First-principles data

crystal  space group  system  method  remark  result
Ge₄Sn  No. 88  (101) slab, 9.9 Å film, hydrogen-capped  r²SCAN  -  distance between the film's outermost nuclei other than H 9.246 Å; shortest distance between two atoms other than H 2.435 Å
Ge₂SiSn₃  No. 119  (100) slab, 6.5 Å film, hydrogen-capped  r²SCAN  -  distance between the film's outermost nuclei other than H 4.265 Å; shortest distance between two atoms other than H 2.588 Å
GeSi₅  No. 31  (010) slab, 11.6 Å film, hydrogen-capped  HSE  -  distance between the film's outermost nuclei other than H 9.607 Å; shortest distance between two atoms other than H 2.347 Å
Ge₂Si  No. 10  (001) slab, 9.7 Å film, hydrogen-capped  HSE  -  distance between the film's outermost nuclei other than H 7.158 Å; shortest distance between two atoms other than H 2.359 Å
Ge₃SiSn₂  No. 119  (100) slab, 8.4 Å film, hydrogen-capped  r²SCAN  -  distance between the film's outermost nuclei other than H 6.365 Å; shortest distance between two atoms other than H 2.387 Å
GeSi  No. 12  (001) slab, 13.4 Å film, hydrogen-capped  GGA-PBEsol  doubtful: the cell's symmetry or starting geometry may have kept it from a lower structure  distance between the film's outermost nuclei other than H 12.02 Å
Ge₃Sn  No. 122  (110) slab, 8.3 Å film, hydrogen-capped  r²SCAN  -  distance between the film's outermost nuclei other than H 6.356 Å; shortest distance between two atoms other than H 2.431 Å
Ge₂Sn  No. 141  (001) slab, 9.0 Å film, hydrogen-capped  r²SCAN  -  distance between the film's outermost nuclei other than H 7.498 Å; shortest distance between two atoms other than H 2.511 Å
Ge₃Si  No. 11  (010) slab, 11.8 Å film, hydrogen-capped  HSE  -  distance between the film's outermost nuclei other than H 9.941 Å; shortest distance between two atoms other than H 2.349 Å
Ge₃Si₂Sn  No. 36  (010) slab, 10.5 Å film, hydrogen-capped  r²SCAN  -  distance between the film's outermost nuclei other than H 8.196 Å; shortest distance between two atoms other than H 2.374 Å
GeSiSn₂  No. 40  (010) slab, 12.1 Å film, hydrogen-capped  r²SCAN  -  distance between the film's outermost nuclei other than H 10.49 Å; shortest distance between two atoms other than H 2.414 Å
GeSn  No. 186  (101̄0) slab, 3.7 Å film, hydrogen-capped  r²SCAN  -  distance between the film's outermost nuclei other than H 2.468 Å; shortest distance between two atoms other than H 2.616 Å
Ge₂Si₃Sn  No. 8  (010) slab, 4.0 Å film, hydrogen-capped  HSE  -  distance between the film's outermost nuclei other than H 2.361 Å; shortest distance between two atoms other than H 2.342 Å
GeSi₂  No. 141  (110) slab, 5.5 Å film, hydrogen-capped  HSE  doubtful: the cells may differ in a second way, such as a distortion that only some of them made, so their differences needn't come from the stated change  distance between the film's outermost nuclei other than H 4.207 Å; shortest distance between two atoms other than H 2.345 Å
CGe₄Sn  No. 119  (100) slab, 7.6 Å film, hydrogen-capped  r²SCAN  -  distance between the film's outermost nuclei other than H 6.011 Å; shortest distance between two atoms other than H 1.983 Å
silicon (Si)  -  (311) slab, 13.1 Å film, hydrogen-capped  HSE  -  distance between the film's outermost nuclei other than H 11.84 Å; shortest distance between two atoms other than H 2.344 Å